Computed values

## Na4Fe2Mo3O14 [#160]
r2SCAN+U results
net magnetic moment μ: 0.00 μ_B/atom

## Al3SbAs2 [#44]
r2SCAN+rVV10 results
net magnetic moment μ: 0.00 μ_B/atom

## AuInHfO5 [#15]
DFT-r2SCAN results
net magnetic moment μ: 0.00 μ_B/atom

## CoGaAl [#10]
DFT-r2SCAN results
remark: the magnetic order is undecided
net magnetic moment μ: 0.00 μ_B/atom

## GaSn2Sb [#25]
r2SCAN+rVV10 results
net magnetic moment μ: 0.00 μ_B/atom

## LiAl2H7 [#15]
DFT-r2SCAN results
net magnetic moment μ: 0.00 μ_B/atom

## AlSbSiO6 [#149]
r2SCAN+rVV10 results
net magnetic moment μ: 0.00 μ_B/atom

## B1 rubidium bromide
DFT-r2SCAN results
net magnetic moment μ: 0.00 μ_B/atom

## Mg2Pd3Ti2O12 [#2]
r2SCANh results
net magnetic moment μ: 0.00 μ_B/atom

## YRhWO6 [#19]
DFT-r2SCAN results
net magnetic moment μ: 0.00 μ_B/atom

## InVTe3 [R-3m]
r2SCAN+rVV10 results
net magnetic moment μ: 0.00 μ_B/atom

## CaCdVO3Te [#4]
DFT-r2SCAN results
remark: the magnetic order is undecided
net magnetic moment μ: 0.07 μ_B/atom

## CuSc2O4 [#15]
r2SCAN+rVV10 results
net magnetic moment μ: 0.00 μ_B/atom

## Fe7O8(OH)4 [#8]
r2SCAN+U+rVV10 results
net magnetic moment μ: 0.17 μ_B/atom

## CaBi2SiO6 [#2]
DFT-r2SCAN results
net magnetic moment μ: 0.00 μ_B/atom

## NiPd5Te [#123]
DFT-r2SCAN results
net magnetic moment μ: 0.00 μ_B/atom

## LiPb4MnTa5S11 [P3m1]
r2SCAN+rVV10 results
net magnetic moment μ: 0.00 μ_B/atom

## Al2Hf3N5 [#160]
DFT-r2SCAN results
net magnetic moment μ: 0.00 μ_B/atom

## Sc5C2 [#166]
DFT-r2SCAN results
remark: the magnetic order is undecided
net magnetic moment μ: 0.14 μ_B/atom

## Hf7VPd8InSn7 [#216]
DFT-r2SCAN results
net magnetic moment μ: 0.00 μ_B/atom

## Sc4V2O9 [#165]
DFT-HSE06 results
remark: the magnetic order is undecided
net magnetic moment μ: 0.00 μ_B/atom

## HfTaN3 [#32]
DFT-r2SCAN results
net magnetic moment μ: 0.00 μ_B/atom

## La2WO5 [#129]
DFT-r2SCAN results
remark: the magnetic order is undecided
net magnetic moment μ: 0.00 μ_B/atom

## Ca4HfAs4 [P-3]
DFT-r2SCAN results
net magnetic moment μ: 0.00 μ_B/atom